DFT results

B₃Al₃PSb₅ (space group P3m1, #156)
functional: PET-MAD-S 1.6 (machine-learned potential)
lowest zone-center optical phonon frequency (negative if imaginary): 39.16 1/cm